MS-PBEl run on SrBeSbH in P3m1, (11-20) surface, 4.2 Å film finished: ionization potential = 4.26 eV
rev-vdW-DF2 run on YZn2Ge2 in Cmcm (remark: doubtful: it includes the strain energy of another functional's geometry) finished: formation energy = -0.40 eV per atom
PET-OMat-S (machine-learned potential) run on Ru3Co3Ge2Si4 in Amm2, neutral Co-on-Si antisite (next to 4 Co, 2 Ge, 4 Ru and 4 Si), 36-atom cell, from the pure elements finished: formation energy = 0.19 eV
r2SCAN run on Y2P2TeSe in P-1 finished: density of states within about 0.4 eV of the Fermi level = 0.200 states/eV per atom, energy of mixing from YPSe and YPTe in the P21/m structure = 32.33 meV/atom
LDA run on PdNi2B(010) slab in Cmcm, slab thickness = 8.3 Å finished: work function = 5.16 eV
r2SCAN run on MgHf4In5 in P4/mmm, Vac_Hf^× defect (site 2 of 2), supercell of 40 atoms finished: density of states within about 0.4 eV of the Fermi level = 0.496 states/eV per atom
r2SCAN-L run on Ca2IrRh3 in R-3m, neutral Rh-on-Ir antisite, 24-atom cell finished: density of states within about 0.4 eV of the Fermi level = 1.004 states/eV per atom
MACE-MPA-0 (machine-learned potential) run on LaSc3Co4Ge2Si2 in I4mm (remark: doubtful: it relaxed to a cell whose proportions differ from the given one's by over 8%) finished: formation energy = -0.67 eV per atom
r2SCAN run on Y5Ni2Te in Fmmm, neutral O interstitial, 32-atom cell, from the pure elements finished: formation energy = -5.31 eV
AM05 run on Y6Cu6InGe2 in C2/m (remark: doubtful: it includes the strain energy of another functional's geometry) finished: formation energy = -0.42 eV per atom
r2SCAN run on NiCuIn4 in P4/mmm finished: volume = 20.1 Å³ per atom
BEEF-vdW run on Co2Al3Si in Fd-3m finished: density of states within about 0.4 eV of the Fermi level = 0.358 states/eV per atom